[RPBE//rev-vdW-DF2] the reaction MoOCl4* → MoOCl3* + Cl* on Mo(321) precovered with 7.2 CO per nm², 1.11 nm² cell (remark: the layer rearranges into a higher form than its reference, and a lower one may exist; any barrier to entering the layer is left out): energy of the transition state relative to the gas-phase reactant = -1.77 eV
[rev-vdW-DF2] the reaction Al(Me-amd)I2* → AlI2* + Me-amd* on Al-terminated NiAl(100), Me-amd: N,N'-dimethylacetamidinate (remark: this method missed its lab check; the surface itself rearranges; only an estimate, as no saddle converged; further bonds break past the saddle): energy of the transition state relative to the gas-phase reactant = -2.64 eV
[r²SCAN+rVV10//rev-vdW-DF2] reaction Ru(CH2CHCHCH2)(PhEt)* → Ru(CH2CHCHCH2)* + PhEt* on Ru(0001) precovered with 10.1 H per nm², 1.59 nm² cell, PhEt: ethylbenzene (remark: the same calculation in rev-vdW-DF2 missed its lab check on clean surfaces' barriers; the search may have missed a lower arrangement of the layer): energy of the transition state relative to the gas-phase reactant = -3.08 eV
[RPBE//rev-vdW-DF2] elementary step CH3CH2I(ad) → CH2CH2I(ad) + H(ad) on acac-modified Ir(111) (ligand density 3.1 nm⁻²), 1.61 nm² cell, acac: acetylacetonate (remark: the layer has a lower arrangement that the search missed; the barrier may be too high, as the path starts above the reactants' lowest state; the layer rearranges into a higher form than its reference, and a lower one may exist; the search may have missed a lower arrangement of the layer): energy of the transition state relative to the gas-phase reactant = 2.55 eV
[r²SCAN+rVV10//rev-vdW-DF2] reaction SiHCl3* → SiCl3* + H* on Ru/Si-terminated CsCl-type RuSi(110) with 16.5 Ru per nm² preadsorbed, surface cell area 0.97 nm² (remark: the same calculation in rev-vdW-DF2 missed its lab check on clean surfaces' barriers; the program warned about an electronic state; the saddle is mainly another motion than the bond's breaking): energy of the transition state relative to the gas-phase reactant = -0.99 eV
[r²SCAN+rVV10//rev-vdW-DF2] the reaction SiH2I2* → SiH2I* + I* on Si-terminated Mo3Si(110) precovered with 3.7 N(CH3)2 per nm², 1.35 nm² cell (remark: the same calculation in rev-vdW-DF2 missed its lab check on clean surfaces' barriers; the layer rearranges into a higher form than its reference, and a lower one may exist; the search may have missed a lower arrangement of the layer; any barrier to entering the layer is left out): energy of the transition state relative to the gas-phase reactant = -1.42 eV
[optB88-vdW//rev-vdW-DF2] SiH2I2* dissociation to SiHI2* and H* on the Ni/Si-terminated NiSi(111) surface at a preadsorbed I coverage of 5.2 nm⁻², surface cell area 1.16 nm² (remark: the same calculation in rev-vdW-DF2 missed its lab check on clean surfaces' barriers; the layer rearranges into a higher form than its reference, and a lower one may exist): energy of the transition state relative to the gas-phase reactant = 0.34 eV
[rev-vdW-DF2] reaction Co(CO)3(NO)* → Co(CO)2(NO)* + CO* on Si-terminated CoSi2(111) whose surface already holds 2.7 N(CH3)2 per nm², surface cell area 1.12 nm² (remark: this method missed its lab check on clean surfaces' barriers; any barrier to entering the layer is left out; DFT didn't follow the whole path): energy of the transition state relative to the gas-phase reactant = -0.09 eV
[RPBE//rev-vdW-DF2] O2(ads) → 2 O(ads) on Rh(211) covered with 2.8 CH2CHCH2 nm⁻², surface cell area 1.07 nm² (remark: any barrier to entering the layer is left out): energy of the transition state relative to the gas-phase reactant = -0.76 eV
[RPBE//rev-vdW-DF2] reaction Cu(hfac)(cod)* → Cu(hfac)* + cod* on Al-terminated θ-CuAl2(001) precovered with 3.8 CH3 per nm², 1.83 nm² cell, cod: 1,5-cyclooctadiene, hfac: hexafluoroacetylacetonate (remark: the saddle has no imaginary mode on a rigid slab; the surface itself rearranges; the search may have missed a lower arrangement of the layer; further bonds break past the saddle): energy of the transition state relative to the gas-phase reactant = 0.54 eV
[RPBE//rev-vdW-DF2] the reaction Si3H8* → SiH3SiHSiH3* + H* on Si-terminated NbSi2(10-12) precovered with 5.2 I per nm², 1.53 nm² cell (remark: the layer rearranges into a higher form than its reference, and a lower one may exist; any barrier to entering the layer is left out): energy of the transition state relative to the gas-phase reactant = 1.30 eV
[rev-vdW-DF2] dissociation of adsorbed SiH3Cl into adsorbed SiH3 and adsorbed Cl on Ni-terminated δ-Ni2Si(100), axes ordered b < a < c, at a CH2CHCH2 precoverage of 2.9 nm⁻², surface cell area 1.05 nm² (remark: this method missed its lab check on clean surfaces' barriers; the barrier may be too high, as the path starts above the reactants' lowest state; the layer rearranges into a higher form than its reference, and a lower one may exist; the barrier may be too low, as DFT didn't follow the whole path): energy of the transition state relative to the gas-phase reactant = -0.21 eV, energy of the transition state less that on the clean surface, both relative to the gas = 1.02 eV
[rev-vdW-DF2] elementary step WO2Cl2* → WOCl2* + O* on the Si termination of tetragonal WSi2(112) at 18.5 nm⁻² W precoverage, surface cell area 1.24 nm² (remark: this method missed its lab check on clean surfaces' barriers; the barrier may be too high, as the path starts above the reactants' lowest state; the surface itself rearranges; the layer is metastable; only an estimate, as no saddle converged; further bonds break past the saddle): energy of the transition state relative to the gas-phase reactant = -6.58 eV
[r²SCAN+rVV10//rev-vdW-DF2] dissociation of adsorbed AlH(CH3)2 into adsorbed AlH(CH3) and CH3 on the Al/Ir-terminated IrAl(110) surface bearing 2.9 PF3 per nm², surface cell area 1.02 nm² (remark: the same calculation in rev-vdW-DF2 missed its lab check on clean surfaces' barriers; the layer rearranges into a higher form than its reference, and a lower one may exist): energy of the transition state relative to the gas-phase reactant = -2.73 eV
[r²SCAN+rVV10//rev-vdW-DF2] elementary step CoH(PF3)4* → Co(PF3)4* + H* on CoSi(100) (Co/Si termination, PF3 precoverage 2.6 nm⁻²), surface cell area 1.56 nm² (remark: the same calculation in rev-vdW-DF2 missed its lab check on clean surfaces' barriers; the slab's lower magnetic state isn't used): energy of the transition state relative to the gas-phase reactant = -0.34 eV
[r²SCAN+rVV10//rev-vdW-DF2] elementary step SiHCl3* → SiHCl2* + Cl* on the Si termination of tetragonal MoSi2(112) at 6.5 nm⁻² Br precoverage, surface cell area 1.24 nm² (remark: the same calculation in rev-vdW-DF2 missed its lab check on clean surfaces' barriers; the layer has a lower arrangement that the search missed; the barrier may be too high, as the path starts above the reactants' lowest state; the surface itself rearranges; counts from the reactant's rearranged layer; the top may be too high, as its layer is in a higher form than the reactant's): energy of the transition state relative to the gas-phase reactant = 1.99 eV